formula  functional  remark  Mo-C bond length in the transition state (breaking bond) [Å]  transition-state imaginary-mode wavenumber with immobile slab atoms, sign dropped [cm⁻¹]  Bader charge on the adsorbate in the transition state (net) [e]  ZPE correction to E_a,fwd [eV]
dissociation step *Mo(CH₂CHCH₂)(CO)₂ → *Mo(CO)₂ + *CH₂CHCH₂ on the (321) facet of Mo  rev-vdW-DF2  the barrier may be far too high, as the path may not begin at the reactant's lowest pose; DFT didn't follow the whole path  3.29  109  -3.03  -0.05